{"compound": "GdMg15PSe15", "space_group": "I4mm", "method": "r2SCAN", "mass density [g cm⁻³]": 4.32, "formation energy ΔE_cp relative to the most competing phases [meV atom⁻¹]": 176}
{"compound": "Ga8Co9Sb2", "space_group": "No. 12", "method": "r2SCAN", "ΔE_f [eV per atom]": -0.13}
{"compound": "Ru2GaP", "space_group": "P21", "method": "HSE06", "calculated E_g (direct) [eV]": 0.59}
{"compound": "VTiCa2O6", "space_group": "No. 14", "method": "HSE06", "ΔE_f [eV per atom]": -3.08}
{"compound": "Hg2Ti3B4", "space_group": "No. 71", "system": "(001)-oriented surface, slab: large", "method": "r2SCAN", "hydrogen adsorption energy calculated with the r²SCAN functional [eV]": 0.26}
{"compound": "BeCdS2", "space_group": "No. 33", "system": "(210)-oriented surface", "method": "r2SCAN+rVV10", "surface energy σ [J/m^2]": 0.64}
{"compound": "PtSr4O6", "space_group": "No. 167", "method": "r2SCAN", "ΔE_f [eV per atom]": -2.49}
{"compound": "Ga6Ti18KC9O6", "space_group": "No. 162", "method": "r2SCAN", "area-weighted mean surface energy from the Wulff construction [J/m^2]": 0.67, "fractional area of the dominant set of symmetry-equivalent faces on the Wulff polyhedron [%]": 69, "ECS flatness": 4.24, "Wulff shape elongation": 1, "Wulff crystal sphericity": 0.65, "nanoparticle formation energy (size 5 nm) [eV per atom]": -1.306}
{"compound": "BaSi2Se5", "space_group": "No. 122", "method": "r2SCAN", "ΔE_f [eV per atom]": -1.04}
{"compound": "TlCaPb2SnV3O12", "space_group": "P-1", "method": "HSE06", "volume per atom [A^3/atom]": 18.0}
{"compound": "Ir8Fe4Li3Si", "space_group": "No. 221", "system": "(210)-oriented surface", "method": "r2SCAN", "surface energy σ [J/m^2]": 2.51}
{"compound": "InSiS3", "space_group": "No. 162", "system": "(0001)-oriented surface", "method": "band alignment in G0W0 (on r2SCAN's bands)", "IP (G0W0) [eV]": 7.21, "electron affinity χ of the lowest-energy surface from G_0W_0 [eV]": 4.92}
{"compound": "V2W", "space_group": "P-3m1", "system": "(11-20) surface", "method": "r2SCAN", "work function [eV]": 4.81}
{"compound": "SnNi6W", "space_group": "No. 25", "method": "r2SCAN", "ΔE_f [eV per atom]": -0.05}
{"compound": "IrPSe", "space_group": "No. 198", "method": "r2SCAN+rVV10", "bulk modulus B [GPa]": 193}
{"compound": "Ti4W6O25", "space_group": "Cmcm", "method": "r2SCAN+U", "largest atomic magnetic moment [μB]": 0.68, "magnetisation μ_0M [T]": 0.00, "lowest energy among non-FM spin configurations, referenced to FM [meV per magnetic atom]": -10}
{"compound": "Al5Ga3O12", "space_group": "No. 8", "system": "(100)-oriented surface", "method": "r2SCAN", "surface energy σ [J/m^2]": 0.85}
{"compound": "LiOH·H2O", "space_group": "Ama2", "system": "(110) surface", "method": "r2SCAN+rVV10", "E_vac − E_VBM [eV]": 5.90}
{"compound": "Ca2Pd6Si", "space_group": "R-3m", "system": "(10-11) surface", "method": "RPBE", "ΔE_ads of undissociated CO2 at the RPBE level [eV]": -0.30}
{"compound": "AgYGe2Se4", "space_group": "No. 42", "method": "r2SCAN, without spin-orbit coupling, at 300 K", "electron density-of-states effective mass [mₑ]": 0.51, "DOS effective mass m_d* for holes [mₑ]": 1.16}
{"compound": "GeSiSe4", "space_group": "P21", "method": "r2SCAN+D4", "magnetization M [μ_B/atom]": 0.00}
{"compound": "TlScSiSeS3", "space_group": "P212121", "method": "HSE06", "calculated VBM–CBM gap [eV]": 2.74}
{"compound": "SnFeTa", "space_group": "No. 216", "method": "r2SCAN", "ΔE_f [eV per atom]": 0.05}
{"compound": "Hg3(BF4)AsTe", "space_group": "P3m1", "method": "G₀W₀@r2SCAN (with r2SCAN's spin-orbit coupling added)", "calculated direct QP gap (G₀W₀+SOC) [eV]": 3.76, "calculated E_g,dir − E_g (G0W0+SOC) [eV]": 0.24}
{"compound": "cubic BaF2", "space_group": "Fm-3m", "system": "(331) surface", "observed": "BaF2 (Fm-3m): surface energy = 0.28 J/m² (experimental)", "method": "r2SCAN+rVV10", "surface energy σ [J/m^2]": 0.55}
{"compound": "TiHfMg2O6", "space_group": "No. 146", "method": "r2SCAN", "high-frequency dielectric constant ε_∞ (r2SCAN)": 4.07}
{"compound": "MoZr3Sc2N6", "space_group": "No. 65", "method": "PBEsol", "magnetization M [μ_B/atom]": 0.00}
{"compound": "GaHoBa2Se5", "space_group": "No. 62", "method": "HSE06", "ΔE_f [eV per atom]": -1.81}
{"compound": "Au4Cu6Pt8Ru9", "space_group": "No. 8", "method": "r2SCAN", "ΔE_f [eV per atom]": -0.04}
{"compound": "Sn4Al7Mg4Na15O30", "space_group": "No. 5", "method": "r2SCAN", "ΔE_f [eV per atom]": -2.44}
{"compound": "TaTi5O3", "space_group": "No. 157", "method": "r2SCAN", "volume per atom [A^3/atom]": 12.3}
{"compound": "AlSbI4Br2", "space_group": "No. 2", "method": "r2SCAN+rVV10", "volume per atom [A^3/atom]": 39.2}